Simulation summary

bare (100) face of TiN, Ti atom (bonded to 4 Cl, and to N of the surface) of intact adsorbed TiCl4, coverage 0.86 per nm²; r2SCAN on r2SCAN+rVV10 geometries; ground-state partial charge on Ti from Bader analysis: 1.76 e; q_Bader(Ti) with the core hole (hole charge included): 1.40 e; screening electrons gained by the adsorbate with the core hole (Bader count, which overstates charge transfer): 1.28
bare anatase TiO2(001), surface Ti atom (bonded to 5 O; 0.6 Å below the surface's top heavy atom; one of 9 alike); r2SCAN on r2SCAN+rVV10 geometries (remark: the real surface's full reconstruction is left out; less sure, as electrons probably drifted into a level that the hole pulls down); q_Bader(Ti) with the core hole (hole charge included): 2.07 e
bare, unpassivated (001) surface of the C54 polymorph of TiSi2, surface Ti atom (bonded to 8 Si, and to Cl of the adsorbate; level with the adsorbate-free surface's top heavy atom; one of 2 alike) beside intact adsorbed SiHCl3, coverage 0.64 per nm²; r2SCAN on r2SCAN+rVV10 geometries (remark: the thin slab distorts; the surface is metastable, as it has a lower form; at best metastable, as a reacted form is lower); ground-state partial charge on Ti from Bader analysis: 1.25 e; q_Bader(Ti) with the core hole (hole charge included): 0.84 e